Computed values

Formula; Case; Method; Remark; Highest zone-center phonon [cm⁻¹]
BN; 2D sheet, uniaxial Δa/a0 = -2.4%, with a the shortest lattice vector; PET-MAD-S 1.6 (machine-learned potential); without LO-TO splitting; 1301